{"formula": "monoclinic hafnia", "sg": "P2_1/c", "case": "C substituting for O neighboring Zr substituting for Hf, charge +3, spin 1/2, on the O site with 3 Hf at a mean 2.08 Å, about C1 symmetry, nucleus: Hf with 6 O at 2.03 to 2.28 Å and 1 C at 2.45 Å, 2.45 Å from the atom with the most spin", "xc": "PBEsol on HSE06 geometries", "remark": "the isotropic part lacks core polarization", "isotropic hyperfine coupling constant of ¹⁷⁷Hf [MHz]": 60.2, "¹⁷⁷Hf dipolar HFC A_dip (A∥ = A_iso + 2A_dip) [MHz]": 6.90}
{"formula": "ordered Hf0.5Zr0.5O2", "sg": "Pc", "case": "Ta substituting for Hf neighboring Y substituting for Zr, polar orthorhombic phase, Hf and Zr in alternate (001) planes, charge +1, spin 1/2, about C1 symmetry, nucleus: Hf with 7 O at 2.09 to 2.26 Å, 2.11 Å from the atom with the most spin", "xc": "HSE", "remark": "a lower, rearranged state exists; the isotropic part lacks core polarization", "isotropic hyperfine coupling constant of ¹⁷⁷Hf [MHz]": -19.1, "¹⁷⁷Hf dipolar HFC A_dip (A∥ = A_iso + 2A_dip) [MHz]": -0.63}